Calculated properties

r²SCAN run on palladium silicide (Pd2Si) in P-62m, no. 189, La-on-Pd substitution, lowest-energy inequivalent site (remark: not checked against measurements) finished: solution energy (against bulk La and bulk Pd) = 0.20 eV
optB86b-vdW on r²SCAN geometries run on niobium disilicide (NbSi2) in P6_222, no. 180, Mo interstitial (remark: not checked against measurements) finished: solution energy (against bulk Mo) = 4.45 eV